Simulation summary

Al5PAs3Sb (R3m) / vdW-DF3-opt2 / volume per atom 23.9 Å^3/atom
PdV (P4/nmm, #129) / PET-OMat-S (machine-learned potential) / volume per atom 14.4 Å^3/atom
PPd2 (Fm-3m, #225) / r²SCAN / volume per atom 15.4 Å^3/atom
ordered InAs0.4Sb0.6 (R3m, #160) / PET-OMAD-S (machine-learned potential) / bulk elastic modulus 46 GPa
CaO6PbSrZr (R3, #146), +1.6% [1-100] uniaxial strain, lateral dimensions fixed / HSEsol+SOC / calculated VBM–CBM gap 3.74 eV
BaCdGaPd (R3m, #160) / LDA / average DOS within approximately ±0.2 eV of the Fermi level 0.620 states/eV per atom / average vF 4.843 10⁵ m/s
CaCsH6Ir (F-43m, #216) / PBEsol (remark: without LO-TO splitting) / highest Γ-point phonon frequency 1992 cm^-1
scheelite NbO4Y, -0.75% uniaxial deformation along [001] / PBEsol / static dielectric constant ε0 21.4